A Cl atom (in Cl3Mo; bonded to Mo, and to Ir of the surface; one of 2 alike) of the adsorbed product of the step MoCl4* → MoCl3* + Cl* (earlier: MoCl5 dissociates at its bond to Cl) on bare Ir(111) (coverage 0.98 per nm²) was studied in r2SCAN ΔSCF on r2SCAN+rVV10 geometries (remark: not checked against measurements; the product may have lower forms), where its BE(Cl 2p3/2) + Φ(adsorbate-free surface) − BE(Cl 2p3/2, Cl bonded to H in HCl gas) equals -3.45 eV, its Cl 2p3/2 BE shift, initial-state part (adsorbate-free surface WF added, reference: Cl bonded to H in gas-phase HCl) equals 1.02 eV and its electronic relaxation part of the work-function-corrected chlorine 2p3/2 XPS shift vs. Cl attached to H in HCl vapour (Φ of the adsorbate-free surface added) equals -4.47 eV.